Calculated properties

## orthorhombic FeIr5 (Cmmm), -1.2% uniaxial strain parallel to [100]
PET-OMat-S (machine-learned potential) results
mean atomic volume: 14.0 A^3/atom

## hexagonal TiPdGe (P-6m2)
SevenNet-l3i5 (machine-learned potential) results
remark: without LO-TO splitting
highest Γ-point phonon frequency: 237 cm^-1